{"compound": "4H-silicon carbide", "space_group": "P63mc, No. 186", "system": "molybdenum substituting for silicon (Mo_Si), 4H polytype, charge +1, spin 1/2, on the quasi-cubic site of Si, about Cs symmetry, nucleus: Si with 4 C at 1.87 to 1.90 Å, 3.08 Å from the atom with the most spin, mean of 2 alike", "method": "hybrid DFT (HSE06)", "N↑ − N↓ in the atom's Voronoi cell [electrons]": 0.014, "s-projected spin magnetization within the atom's PAW sphere [electrons]": 0.004, "p-orbital spin population in the atom's PAW sphere [electrons]": 0.007, "d-projected spin magnetization within the atom's PAW sphere [electrons]": 0.001}
{"compound": "HfO2", "space_group": "Pca21", "system": "F on O's site next to a vacancy of O, charge 0, spin 1/2, on the O site with 3 Hf at a mean 2.10 Å and the O site with 4 Hf at a mean 2.18 Å, about C1 symmetry, nucleus: Hf with 6 O at 2.09 to 2.23 Å, 3.33 Å from the atom with the most spin", "method": "r²SCAN on HSE06 geometries", "remark": "the electron may be partly the host's own", "N↑ − N↓ in the atom's Voronoi cell [electrons]": 0.152}
{"compound": "diamond cubic silicon", "space_group": "Fd-3m, No. 227", "system": "selenium–gold complex (Se_Si–Au_Si), charge 0, spin 1/2, about Cs symmetry, nucleus: Si with 4 Si at 2.36 to 2.37 Å, 5.9 Å from the atom with the most spin, mean of 2 alike", "method": "hybrid DFT (HSE06)", "remark": "sensitive to the k-mesh", "N↑ − N↓ in the atom's Voronoi cell [electrons]": 0.036, "s-projected spin magnetization within the atom's PAW sphere [electrons]": 0.004, "p-orbital spin population in the atom's PAW sphere [electrons]": 0.013, "d-projected spin magnetization within the atom's PAW sphere [electrons]": 0.001}